Simulation summary

| compound | case | theory | remark | minimum bond distance r_min(Si–O) [Å] | longest Si–O bond [Å] | Si-F bond distance [Å] | length of the Si-N bond to the adsorbed species [Å] |
|---|---|---|---|---|---|---|---|
| low-cristobalite SiO₂(101) with surface fluorine at an areal density of 4.9 nm⁻² | surface Si atom (bonded to 3 O and F, and to N of the adsorbate; 1.5 Å below the adsorbate-free surface's top heavy atom) beside intact adsorbed Zr(NMe2)4, surface coverage 0.61 nm⁻² | r2SCAN+rVV10 | at best metastable, as a reacted form is lower | 1.64 | 1.71 | 1.81 | 1.85 |